DFT results

| compound | space group | system | functional | result | measured |
|---|---|---|---|---|---|
| Hf2Al3C4(0001) | #194 | - | the study of adsorption in HSE06 (starting from r2SCAN's structures) | adsorption energy E_ads of Cl at the HSE06 level -2.58 eV; energy of adsorption of NH3 from the Heyd–Scuseria–Ernzerhof (HSE06) functional -1.40 eV; HSE06 adsorption energy difference E_ads(Cl) − E_ads(NH3) -1.18 eV | - |
| LaScGa(001) | #129 | - | RPBE | DFT-RPBE adsorption energy E_ads of H -0.32 eV | - |
| Sc3OsO | #63 | - | r2SCAN | bulk modulus 136 GPa | - |
| YHgIn(11-21) | #189 | - | r2SCAN | CH4 adsorption energy ΔE_ads in the molecular state from r2SCAN -0.28 eV | - |
| Sr2Bi2Te5 | #164 | - | r2SCAN | average volume per atom 37.0 Å3/atom | - |
| A15 triniobium germanide | #223 | - | r2SCAN | formation energy per atom -0.34 eV per atom | - |
| Hf2Sb2H | C2/m | (001) surface | r2SCAN | γ_surf 0.95 J m-2 | - |
| Sc5WRu6 | #65 | - | r2SCAN | average volume per atom 16.0 Å3/atom | - |
| titanium trisulphide (TiS3) | #11 | - | r2SCAN+rVV10 | crystal density 3.22 g cm⁻³; ΔE vs. competing phases -24 meV atom⁻¹; cohesion energy 4.68 eV per atom | density 3.25 g/cm³ (x-ray) |
| TiW3 | #71 | - | r2SCAN | average volume per atom 15.8 Å3/atom | - |
| beta-strontium carbodiimide | - | - | HSE06 | electron Fermi-surface complexity factor calculated with the HSE06 hybrid functional 1; me* (HSE06, lightest direction) 0.53 m0; largest principal electron effective mass (HSE06) 0.76 m0; assured Fermi surface complexity factor for electrons from HSE06 1; assured electron density-of-states effective mass (HSE06) 0.59 m0; HSE06 minimum same-k energy spacing from the lowest conduction band to the next near the conduction band minimum (up to 5 eV) 3.13 eV | - |
| Y2Ti3O9 | Pnma | Al on Ti's site | the study of a defect (r2SCAN, against HSE06's band edges, with one trapped carrier's self-interaction removed) | defect formation enthalpy at mid-gap EF under the growth conditions most favourable to the defect 0.64 eV | - |